Calculated properties

## La1 Pd2 Zn2 in No. 12
r2SCAN results
unscreened intraband plasma energy: 4.71 eV
minimum unscreened plasma energy over polarizations: 3.92 eV
lowest-energy plasmon: 10.83 eV
plasmonic quality factor −ε1/ε2 at 633 nm: 0.57
percentage of solar radiation absorbed by an opaque slab: 37 %
light transmittance τv of a 10 nm layer: 38 %